compound	space group	system	theory	remark	result
TaIrSi	Pnma, No. 62	-	vdW-DF-C09	-	density of states within about 0.4 eV of the Fermi level 0.314 states/eV per atom
ZnAl4O7	C2/c, No. 15	-	DFT-PBEsol	-	calculated widest gap near the Fermi level 3.929 eV; calculated gap between filled and empty levels 3.929 eV
FeSeO3F	P21/c	neutral Se vacancy, 48-atom cell	hybrid DFT (HSE06)	not the ground state	calculated gap between filled and empty levels 0.852 eV; net spin moment of the cell 38 μB; largest spin moment on one atom 4.203 μB
Si2GeSn	Fmm2	(100) surface, 12.1 Å film, hydrogen-capped	HISS	-	calculated smallest direct gap 1.721 eV
Pt2SnBi	P-6m2, No. 187	(11-20) face, 4.2 Å film	AM05	doubtful: it includes the strain energy of another functional's geometry	surface energy 0.75 J/m²
BaAs2P	C2/m, No. 12	P-site S, 1 in 8	r2SCAN+SOC	doubtful: it includes the strain energy of another functional's geometry	substitution energy 0.86 eV
LaIrAl3	I4mm, No. 107	-	LDA (VWN)	-	calculated band gap 0.00 eV
YTi2Ga2	I4/mmm, No. 139	(100) face, 6.0 Å film	DFT (r2SCAN)	-	surface energy 1.72 J/m²
CuIrS2	R-3m, No. 166	(11-20) face, 10.7 Å film	HSE12s	-	calculated smallest direct gap 1.324 eV
TiAuZn2	-	(110) film, about 9 Å thick, with Ag for the outermost Zn	HSEsol	-	magnetic moment 0.13 μB per atom
Ga3SeS2	Cm, No. 8	-	PET-OMAD-S+D3(BJ) (machine-learned potential)	-	shear modulus (Hill average) 23.43 GPa; Young's modulus (Hill average) 59.02 GPa; Poisson's ratio (Hill average) 0.259
K2NaYCl6	R-3, No. 148	-	DFT-PBEsol	-	formation energy -2.13 eV per atom
Ba3In2As4	C2/m	(110) surface, 12.5 Å film	r2SCAN+SOC	doubtful: it includes the strain energy of another functional's geometry	surface energy 0.47 J/m²
InPS2Se2	C2, No. 5	(100) face, 11.8 Å film	DFT-PBEsol	-	mean distance to the nearest neighbour 2.182 Å; distance between the film's outermost nuclei 11.42 Å; shortest distance between two atoms 2.040 Å
V4InGaC2	P-6m2	(11-20) surface, 7.4 Å film	DFT-PBEsol	-	work function 3.86 eV
Ti5Nb3CN7	Cm, No. 8	Nb-site Ta (site 2 of 2), 1 in 6	MACE-MPA-0 (machine-learned potential)	-	substitution energy -0.13 eV
CrPd14Te	P4/mmm, No. 123	neutral vacancy on the Pd sublattice (site 2 of 5), 32-atom cell	PBEsol+DMFT	-	largest lasting moment of a d shell in the paramagnet 4.431 μB; largest instantaneous moment of a d shell 4.503 μB
ZrTiSi	P4/nmm, No. 129	(100) face, 7.5 Å film	DFT-PBEsol	-	density of states within about 0.2 eV of the Fermi level 1.196 states/eV per atom
KAuI4	P21/c, No. 14	(001) face, 20.3 Å film	HISS	-	calculated band gap 1.53 eV
La6IrO12	R-3, No. 148	neutral vacancy on the O sublattice (next to 1 Ir), 38-atom cell, from the pure elements	r2SCAN+D3(BJ)	-	formation energy 3.24 eV
SrHfPd2	P4/mmm	(110) surface, 7.2 Å film	BLYP	-	density of states within about 0.2 eV of the Fermi level 0.592 states/eV per atom
La8PtAu2	-	(110) film, about 10 Å thick (on the ordered crystal's own axes), with Y for the outermost La	hybrid DFT (HSE06)	-	calculated band gap 0.00 eV
LuCo2Ge2	I4/mmm, No. 139	-	vdW-DF-cx	-	density of states within about 0.2 eV of the Fermi level 0.633 states/eV per atom
Sn2Te5	C2/m, No. 12	(010) face, 4.3 Å film	hybrid DFT (HSE06)	-	electron affinity 3.69 eV
Si8Ge3Sn5	P1	neutral Ge vacancy (next to 1 Si and 3 Sn), 32-atom cell	hybrid DFT (HSE06)	-	calculated gap between filled and empty levels 0.000 eV
Sr2Pd2Au2As2BiSb	Imma	-	SevenNet-0 (machine-learned potential)	-	formation energy -0.59 eV per atom
Cs2CeCl6	Fm-3m	(111) surface, 18.3 Å film	HISS	-	calculated band gap 4.00 eV
Y3CuZn2	P4/mmm, No. 123	(101) face, 6.6 Å film	PET-OMAD-S (machine-learned potential)	-	surface energy 1.16 J/m²
Ta2WCN2	P3m1, No. 156	neutral vacancy on the N sublattice (next to 6 Ta), 24-atom cell	HISS	-	density of states within about 0.4 eV of the Fermi level 0.197 states/eV per atom
BaPdAg2In4	R-3m, No. 166	Pd-site Cu, 1 in 4	DFT (r2SCAN)	-	substitution energy 1.33 eV
Ru5Ni3	P3m1	(11-20) surface, 4.0 Å film	DFT-PBEsol	-	magnetic moment 0.16 μB per atom
KGdS2	R-3m, No. 166	(11-20) face, 4.0 Å film	HISS	-	electron affinity 1.89 eV